First-principles data

| compound | space group | case | functional | volume per atom [Å³ per atom] |
|---|---|---|---|---|
| Cl4HgTi2 | C2/m | under 1 GPa | rVV10 | 23.6 |